AlNbTi<sub>2</sub> in P4/mmm, tetragonal / GGA-PBEsol / lowest ω<sub>opt</sub>(Γ) (< 0 if imaginary): 197.4 cm^-1
HgPbSeTe in P2/m, monoclinic / GGA-PBEsol / calculated E<sub>g</sub>: 0.00 eV